Calculated properties

Fe6CoGe (space group No. 166), transition: Curie by r2SCAN linear response => mean-field Curie temperature by linear response 2435 K, Curie-Weiss temperature by linear response 2241 K, magnon bandwidth by linear response 1210 meV, spin-wave stiffness by linear response 394 meV Å²
FeRh2Cd (space group P4/mmm), transition: Curie by r2SCAN linear response => mean-field Curie temperature by linear response 1131 K, Curie-Weiss temperature by linear response 1131 K, magnon bandwidth by linear response 187 meV
Fe4AlGe (space group No. 12), transition: Curie by r2SCAN linear response => mean-field Curie temperature by linear response 2037 K, Curie-Weiss temperature by linear response 2036 K, magnon bandwidth by linear response 893 meV